Computed values

Within rev-vdW-DF2//r²SCAN+rVV10, MoO2Cl2 adsorbed on a full inhibitor layer of acetic acid (bound by AcOH → C2H3O2* + ½ H2; 7.4 per nm²) on bare W(110) (1.48 nm² cell) (remark: not checked against measurements; the adsorbed precursor is ionized, so this holds only at about one per cell) is found to have a molecular adsorption energy (negative if bound) of -0.73 eV. Hydridodimethylaluminium adsorbed on clean (100) surface of TiN (A = 1.16 nm² per cell) was studied in optB88-vdW//r²SCAN+rVV10 (remark: not checked against measurements), where its molecular adsorption energy (negative if bound) equals -2.31 eV. Bis(ethylcyclopentadienyl)ruthenium adsorbed on a full inhibitor layer of ethanol (bound by EtOH → C2H5O* + ½ H2; 5.4 per nm²) on clean cobalt (0001) surface (A = 1.47 nm² per cell) was studied in optB88-vdW//r²SCAN+rVV10 (remark: not checked against measurements), where its molecular adsorption energy (negative if bound) equals -0.79 eV. Within HSE06-D3(BJ)//r²SCAN+rVV10, bis(ethylbenzene)molybdenum adsorbed on a full inhibitor layer of acetic acid (bound by AcOH + OH* → C2H3O2* + H2O; 3.4 per nm²) on amorphous SiO2 with 4.1×10¹⁴ OH/cm² (A = 1.45 nm² per cell) (remark: not checked against measurements; one patch of a glass that a learned potential made; the slab has a lower form) is found to have a molecular adsorption energy (negative if bound) of -0.74 eV. (dimethylamino)trimethylsilane adsorbed on bare CoSi2(111) slab with a Si-Co-Si top trilayer (A = 1.10 nm² per cell) was studied in optB88-vdW//r²SCAN+rVV10 (remark: not checked against measurements), where its molecular adsorption energy (negative if bound) equals -0.97 eV. Within r²SCAN+rVV10, tricarbonyl(trimethylenemethane)ruthenium adsorbed on a full inhibitor layer of acetylacetone (enol) (bound by Hacac → C5H7O2* + ½ H2; 2.7 per nm²), less one molecule per cell, on clean copper (111) surface (A = 1.48 nm² per cell) (remark: not checked against measurements; the inhibitors move aside, over an unknown barrier) is found to have a molecular adsorption energy (negative if bound) of -1.08 eV. Within ωB97M-V//r²SCAN+rVV10, H2O adsorbed on a full inhibitor layer of aniline (bound by aniline + OH* → C6H6N* + H2O; 3.9 per nm²) on amorphous Ta2O5 with 4.7×10¹⁴ OH/cm² (A = 1.27 nm² per cell) (remark: r2SCAN+rVV10 missed its lab check on layers' densities and losses; one patch of a glass that a learned potential made; the slab has a lower form) is found to have a molecular adsorption energy (negative if bound) of -0.86 eV. Within ωB97M-V//r²SCAN+rVV10, tricarbonyl(cycloheptatriene)molybdenum adsorbed on a full inhibitor layer of butanal (bound by butanal → C4H8O*; 0.9 per nm²) on amorphous Si3N4 film surface with NH2 and NH site densities of 4.3 and 4.3 nm⁻², respectively (A = 1.16 nm² per cell) (remark: not checked against measurements; one patch of a glass that a learned potential made; the slab has a lower form) is found to have a molecular adsorption energy (negative if bound) of -0.98 eV. (cyclopentadienyl)tris(dimethylamido)hafnium adsorbed on a full inhibitor layer of benzenethiol (bound by PhSH + OH* → C6H5S* + H2O; 4.2 per nm²), less one molecule per cell, on amorphous HfO2 with 6.7×10¹⁴ OH/cm² (A = 1.19 nm² per cell) was studied in rev-vdW-DF2//r²SCAN+rVV10 (remark: not checked against measurements; one patch of a glass that a learned potential made), where its molecular adsorption energy (negative if bound) equals -0.77 eV. Bis(2,4-dimethylpentadienyl)ruthenium adsorbed on clean molybdenum (110) surface (A = 1.12 nm² per cell) was studied in RPBE//r²SCAN+rVV10 (remark: not checked against measurements; the adsorbed molecule has a nearly broken bond), where its molecular adsorption energy (negative if bound) equals -0.90 eV. (2,4-dimethylpentadienyl)(ethylcyclopentadienyl)ruthenium adsorbed on a full inhibitor layer of acetylacetone (enol) (bound by Hacac → C5H7O2* + ½ H2; 2.5 per nm²), less one molecule per cell, on clean ruthenium (0001) surface (A = 1.57 nm² per cell) was studied in r²SCAN+rVV10 (remark: not checked against measurements), where its molecular adsorption energy (negative if bound) equals -1.09 eV. Si2H6 adsorbed on H/Si(110) (1 H on each first-layer Si) (A = 1.25 nm² per cell) was studied in ωB97M-V//r²SCAN+rVV10 (remark: not checked against measurements), where its molecular adsorption energy (negative if bound) equals -0.30 eV. Within HSE06-D3(BJ)//r²SCAN+rVV10, Mo(C6H6)2 adsorbed on a full inhibitor layer of aniline (bound by aniline + OH* → C6H6N* + H2O; 4.5 per nm²), less one molecule per cell, on amorphous Al2O3 with 7.2×10¹⁴ OH/cm² (A = 1.11 nm² per cell) (remark: not checked against measurements; a structure isn't fully relaxed; one patch of a glass that a learned potential made; the slab has a lower form) is found to have a molecular adsorption energy (negative if bound) of -0.75 eV. MoO2Cl2 adsorbed on a full inhibitor layer of pyridine (bound by pyridine → C5H4N* + H*; 3.8 per nm²), less one molecule per cell, on bare C54-TiSi2(001) (1.57 nm² cell) was studied in rev-vdW-DF2//r²SCAN+rVV10 (remark: not checked against measurements; the slab has a lower form), where its molecular adsorption energy (negative if bound) equals -1.55 eV. Tetraisopropoxohafnium adsorbed on wurtzite CoO(0001) with 5.7 bridging OH per nm² (a model of cobalt's native oxide) (1.40 nm² cell) was studied in rev-vdW-DF2//r²SCAN+rVV10 (remark: not checked against measurements; includes a rearrangement of the surface; this method nearly closes the oxide's gap), where its molecular adsorption energy (negative if bound) equals -2.41 eV. Within HSE06-D3(BJ)//r²SCAN+rVV10, SiHCl3 adsorbed on (2×1)-reconstructed Si0.5Ge0.5(100) with each dimer atom capped by one H (A = 1.22 nm² per cell) (remark: not checked against measurements; one random arrangement of the alloy) is found to have a molecular adsorption energy (negative if bound) of -0.48 eV.